DFT results

magnesium tetrahydroaluminate [P-3m1] was studied in r2SCAN+rVV10, where its occupation n_3p per Al atom equals 1.7, its occupied Al 3p band center relative to the valence band maximum equals -1.30 eV, its occupation n_1s per H atom equals 1.3 and its occupied H 1s band center relative to the valence band maximum equals -1.77 eV. InZnPdRh [Pmmm] was studied in DFT (r2SCAN), where its occupation n_4d per Rh atom equals 8.6, its DOS-weighted average of E − EF over occupied Rh 4d states equals -2.33 eV, its occupation n_4d per Pd atom equals 9.4, its DOS-weighted average of E − EF over occupied Pd 4d states equals -3.43 eV, its occupation n_3d per Zn atom equals 10 and its DOS-weighted average of E − EF over occupied Zn 3d states equals -7.41 eV. Cs2LiMoF6 [Fm-3m] was studied in r2SCAN+U, where its occupation n_5p per Cs atom equals 5.9, its occupied Cs 5p band center relative to the valence band maximum equals -6.44 eV, its occupation n_4d per Mo atom equals 3.9, its occupied Mo 4d band center relative to the valence band maximum equals -2.30 eV, its occupation n_2p per F atom equals 5.7 and its occupied F 2p band center relative to the valence band maximum equals -3.73 eV. Within DFT (r2SCAN), IrPdCaO6 [P-31c] is found to have an occupation n_4d per Pd atom of 7.8, an occupied Pd 4d band center relative to the valence band maximum of -4.01 eV, an occupation n_5d per Ir atom of 6.1, an occupied Ir 5d band center relative to the valence band maximum of -4.86 eV, an occupation n_2p per O atom of 4.9 and an occupied O 2p band center relative to the valence band maximum of -3.26 eV. NaAuP2 [C2/c] was studied in DFT (r2SCAN), where its occupation n_5d per Au atom equals 9.6, its occupied Au 5d band center relative to the valence band maximum equals -4.56 eV, its occupation n_3p per P atom equals 3.7 and its occupied P 3p band center relative to the valence band maximum equals -3.97 eV. Within r2SCAN+rVV10, RhLa4Se2S [P2/m] is found to have an occupation n_4p per Se atom of 4.5, a DOS-weighted average of E − EF over occupied Se 4p states of -4.06 eV, an occupation n_3p per S atom of 4.5 and a DOS-weighted average of E − EF over occupied S 3p states of -4.43 eV. Within DFT (r2SCAN), Mo2Y2Ge2C [C2/m] is found to have an occupation n_4d per Y atom of 2.0, an occupation n_4d per Mo atom of 5.2, a DOS-weighted average of E − EF over occupied Mo 4d states of -2.69 eV, an occupation n_4s per Ge atom of 1.3, a DOS-weighted average of E − EF over occupied Ge 4s states of -9.27 eV and an occupation n_4p per Ge atom of 2.9. Sr2Cu4SnGe3 [P-4m2] was studied in DFT (r2SCAN), where its occupation n_3d per Cu atom equals 9.7, its DOS-weighted average of E − EF over occupied Cu 3d states equals -3.25 eV, its occupation n_5s per Sn atom equals 1.5, its DOS-weighted average of E − EF over occupied Sn 5s states equals -7.41 eV, its occupation n_5p per Sn atom equals 3.0 and its DOS-weighted average of E − EF over occupied Sn 5p states equals -3.11 eV. Within DFT (r2SCAN), Ca3Rh2As4 [C2/m] is found to have an occupation n_4d per Rh atom of 8.4, a DOS-weighted average of E − EF over occupied Rh 4d states of -3.10 eV, an occupation n_4s per As atom of 1.7, a DOS-weighted average of E − EF over occupied As 4s states of -11.43 eV, an occupation n_4p per As atom of 4.0 and a DOS-weighted average of E − EF over occupied As 4p states of -3.44 eV. Within DFT (r2SCAN), Ni2ZrP2 [I4/mmm] is found to have an occupation n_4d per Zr atom of 3.3, a DOS-weighted average of E − EF over occupied Zr 4d states of -3.58 eV, an occupation n_3d per Ni atom of 8.9, a DOS-weighted average of E − EF over occupied Ni 3d states of -3.10 eV, an occupation n_3p per P atom of 3.7 and a DOS-weighted average of E − EF over occupied P 3p states of -6.28 eV. Within DFT (r2SCAN), Ba2YTaO6 [I4/m] is found to have an occupation n_2p per O atom of 5.1 and an occupied O 2p band center relative to the valence band maximum of -1.63 eV. Within DFT (r2SCAN), ZrCoGa5 [P4/mmm] is found to have an occupation n_4p per Ga atom of 2.1 and a DOS-weighted average of E − EF over occupied Ga 4p states of -4.30 eV. Within r2SCAN+rVV10, Ga2InBa2As4 [C2/m] is found to have an occupation n_5p per Ba atom of 6.0, a DOS-weighted average of E − EF over occupied Ba 5p states of -14.40 eV, an occupation n_5s per In atom of 1.2, a DOS-weighted average of E − EF over occupied In 5s states of -5.31 eV, an occupation n_5p per In atom of 1.6 and an occupation n_4s per Ga atom of 1.1. Cs3U2NpSe9 [P-3m1] was studied in r2SCAN+rVV10, where its occupation n_5f per Np atom equals 4.0, its DOS-weighted average of E − EF over occupied Np 5f states equals -1.05 eV, its occupation n_4p per Se atom equals 4.4 and its DOS-weighted average of E − EF over occupied Se 4p states equals -1.83 eV. ZnZr7 [P4/mmm] was studied in DFT (r2SCAN), where its occupation n_4d per Zr atom equals 3.2, its DOS-weighted average of E − EF over occupied Zr 4d states equals -1.40 eV, its occupation n_3d per Zn atom equals 9.9 and its DOS-weighted average of E − EF over occupied Zn 3d states equals -6.84 eV. Within r2SCAN+U, titanium monoxide [P-6m2] is found to have an occupation n_3d per Ti atom of 2.6, a DOS-weighted average of E − EF over occupied Ti 3d states of -3.09 eV, an occupation n_2p per O atom of 5.0 and a DOS-weighted average of E − EF over occupied O 2p states of -7.31 eV.